LaAlB2O6 (space group R-3) / LDA / ΔEf -3.23 eV atom⁻¹
CuZn2P2O8 (space group #2), neutral oxygen vacancy (site 3 of 4), simulation box of 26 atoms / HSE06 / calculated HOMO-LUMO gap 2.326 eV / net μ_spin per cell 2 μ_B / maximum local spin moment 0.772 μ_B
(100)-oriented ordered GaAs0.5Sb0.5 surface (space group #4), d_slab = 11.4 Å / r²SCAN+SOC (remark: doubtful: it includes the strain energy of another functional's geometry) / γ_surf 0.19 J/m^2
Ti4Pt3NiGe4 (space group #115), antimony substituting for germanium (4-fold site), 1 of 16 replaced / HSE06 / calculated largest energy gap near the Fermi level 0.932 eV / calculated HOMO-LUMO gap 0.000 eV
MgZrCo2 (space group Fm-3m) / PET-OMat-S (machine-learned potential) (remark: without LO-TO splitting) / highest-frequency Γ mode without LO–TO splitting 311 cm-1
MgInBi (space group Pnma) / LDA / density of states within about 0.4 eV of the Fermi energy 0.226 states/eV per atom
Mg2SeI2 (space group P-3m1) / rVV10 / cell volume per atom 28.9 Å^3/atom
Fe2TlS2 (space group #139) / PBEsol / ΔEf -0.51 eV atom⁻¹